Simulation summary

Ca4S3 [R-3m], (10-11)-oriented surface, slab thickness = 10.2 Å / DFT (r2SCAN) / density of states N(E) averaged over approximately EF ± 0.2 eV: 0.313 states/eV per atom
Sr2CrNbO6 [Fm-3m] / PBEsol+DMFT (remark: not the ground state) / highest long-lived on-site d-electron moment in the paramagnetic (PM) phase: 2.873 μ_B / largest instantaneous d-shell moment m_inst: 3.034 μ_B